First-principles data

crystal & system & functional & remark & result \\
\hline
bare a-Al$_{2}$O$_{3}$ & surface Al atom (bonded to 3 O, and to Cl of the adsorbate; 0.2 Å below the adsorbate-free surface's top heavy atom) beside intact adsorbed BCl3, surface concentration Γ = 0.90 nm⁻² & r²SCAN ΔSCF on r²SCAN+rVV10 geometries & its lab check passed, but had no case like this; one small patch, and a learned potential made the glass; its calibration, in a metal, may not carry over; at best metastable, as a reacted form is lower; a bond of the surface opens & Al 2p3/2 core ionization energy (relative to the vacuum level of the surface with no adsorbate, calibrated using one experimental peak) 79.47 eV \\
clean (111) surface of aluminum & surface Al atom (bonded to 6 Al, and to N of the adsorbate; 0.4 Å above the adsorbate-free surface's top heavy atom; one of 3 alike) beside reacted Sn(NMe2)4 (split into C6H18N3Sn (on Al) and C2H6N (on Al)), surface concentration Γ = 0.91 nm⁻² & PBEsol ΔSCF on r²SCAN+rVV10 geometries & its lab check passed, but had no case like this; other products may be lower & Al 2p3/2 core-level binding energy relative to E$_{F}$ (calibrated against one experimental peak) 72.85 eV; ΔE$_{B}$(Al 2p3/2) relative to the substrate line 0.21 eV \\